Calculated properties

## Cu2HgSiTe2S2 in C2
DFT-HSE06 results
volume: 23.6 Å³/atom

## cubic Cd3MgSe4 in No. 215, temperature: 300, grain: 20, mass of: Mg, mass: 112.4
Boltzmann equation in r2SCAN+rVV10, with Mg's mass set to 112.4 results
mean lattice thermal conductivity at 300 K by the Boltzmann equation in r2SCAN, with one element's mass changed: 6.28 W/(m K)
lattice thermal conductivity in its best direction at 300 K by the Boltzmann equation in r2SCAN, with one element's mass changed: 6.28 W/(m K)
lattice thermal conductivity in its worst direction at 300 K by the Boltzmann equation in r2SCAN, with one element's mass changed: 6.28 W/(m K)
ratio of the best direction's lattice thermal conductivity to the worst's at 300 K by the Boltzmann equation in r2SCAN, with one element's mass changed: 1.00
mean lattice thermal conductivity with one isotope of each element at 300 K by the Boltzmann equation in r2SCAN, with one element's mass changed: 6.40 W/(m K)
mean width of the phonons, as a share of their frequency, at 300 K by the Boltzmann equation in r2SCAN, with one element's mass changed: 2.34 %

## hexagonal Bi2Ge2Te5
r2SCAN+D4 results
magnetic moment: 0.00 μB/atom

## cubic ZnCd3S4 in No. 215
HSEsol, of the electrons alone, at long wavelengths results
birefringence: 0.000
refractive index: 2.304